SCAN+rVV10 run on YHBrI (space group P63mc), Se_Br defect, 1/8 substitution (remark: doubtful) finished: net magnetic moment of the simulation cell (spin only) = 0.997 Bohr magnetons, max. atomic spin moment ms = 0.337 Bohr magnetons
DFT-HSE06 run on AuCoS2 (space group P63/mmc), Ir_Co defect, 1/8 substitution finished: calculated widest DOS gap near the Fermi level EF = 1.326 eV, calculated energy gap between occupied and unoccupied states = 1.326 eV
DFT-HSE06 run on TaMo, (001)-cut slab, approximately 11 Å thick, {110} in cubic notation, with niobium replacing the outermost tantalum finished: calculated band gap = 0.00 eV
DFT-HSE06 run on GaAl6P4As3 (space group R3m), H_i (q = 0) defect, 42 atoms per supercell finished: calculated energy gap between occupied and unoccupied states = 0.000 eV
DFT-r2SCAN run on K2NaCrH6 (space group Fm-3m), Cr_i (q = 0) defect, 30 atoms per supercell (remark: doubtful: the moment doesn't fit the electron count, so bands are partly filled on this k-mesh) finished: net magnetic moment of the simulation cell (spin only) = 14.37 Bohr magnetons, max. atomic spin moment ms = 4.056 Bohr magnetons
DFT-r2SCAN run on orthorhombic lanthanum ytterbium oxide (1 0 0) surface (space group Pnma), 12.0 Å thick layer finished: average nearest-neighbor distance ⟨dNN⟩ = 2.219 Å, film thickness (nucleus to nucleus) = 10.58 Å, closest atom–atom distance = 2.112 Å
DFT-r2SCAN run on NiAu7 (space group Fm-3m), v_Ni (q = 0) defect, 32 atoms per supercell (remark: doubtful: the average over energy may be far from the value at the Fermi level itself, and can even change the other way) finished: average DOS within approximately ±0.4 eV of the Fermi level = 0.476 states/eV per atom
PBEsol+D3(BJ) run on InGa3N4 (space group P-4m2), neutral In vacancy, 32-atom cell finished: calculated energy gap between occupied and unoccupied states = 0.000 eV
DFT-HSE06 run on TlAlI4 (space group P21/c), v_I (q = 0) defect (site 2 of 4), 24 atoms per supercell finished: calculated widest DOS gap near the Fermi level EF = 1.831 eV, calculated energy gap between occupied and unoccupied states = 1.831 eV, net magnetic moment of the simulation cell (spin only) = 1 Bohr magnetons, max. atomic spin moment ms = 0.313 Bohr magnetons
DFT-PBEsol run on Mo2CoNi (space group I4/mmm), Co_Mo (q = 0) defect, 32-atom supercell, referenced to the pure elements finished: defect formation enthalpy ΔHf = 0.42 eV
DFT-PBEsol run on Pb4SnSe2Te3 (1 0 0) surface (space group I4mm), 4.4 Å thick layer finished: E_surf = 0.25 J/m^2
DFT-PBEsol run on Sc2SbS (space group Pnma) finished: cell volume per atom = 21.3 Å3/atom